| crystal | symmetry | system | functional | result | experiment |
|---|---|---|---|---|---|
| ScGaN2 | P3m1 | on the lattice of InGaN2 | PET-OMAD-S (machine-learned potential) | wavenumber of the lowest-lying optical phonon at the Brillouin zone centre (negative if imaginary) 134.4 cm^-1 | - |
| barium zirconium tin oxide (Ba<sub>2</sub>ZrSnO<sub>6</sub>) | P4/mmm | - | GGA-PBEsol | m<sub>e</sub>* 0.31 m_0 | - |
| platinum telluride (PtTe<sub>2</sub>) | - | 2D form | PW91 | calculated E<sub>g</sub> 0.7 eV | - |
| Ni3O2 | R-3m | - | GGA-PBE | density of electronic states g(E) within roughly 0.2 eV on either side of the Fermi level 0.968 states/eV per atom; free-carrier plasma energy averaged over all directions 2.784 eV; intraband plasma energy for polarisation parallel to the basal plane 2.923 eV; free-carrier plasma energy in the c direction 2.482 eV; orientationally averaged ρλ figure of merit 14.96 10⁻¹⁶ Ω m²; in-plane ρλ product 13.21 10⁻¹⁶ Ω m² | - |
| ZnAl<sub>2</sub>O<sub>4</sub> spinel | Fd-3m | -2.4% axial strain in the [001] direction | MACE-MPA-0 (machine-learned potential) | strain energy 3.032 meV/atom; uniaxial stress σ (positive in tension) -4.052 GPa | - |
| wurtzite BeTe | - | - | LDA | calculated E<sub>g</sub>^dir 2.850 eV | BeTe (zinc blende, F-43m): smallest direct gap 4.1 eV (300 K, optical reflection) |
| strontium lead titanium oxide (SrPbTi<sub>2</sub>O<sub>6</sub>) | Pmm2 | - | GGA-PBE | compression modulus 58 GPa | - |
| sodium lithium manganese oxide (Na<sub>11</sub>Li<sub>3</sub>Mn<sub>2</sub>O<sub>9</sub>) | P3 | - | r²SCAN | net magnetic moment μ 0.4 Bohr magnetons per atom | - |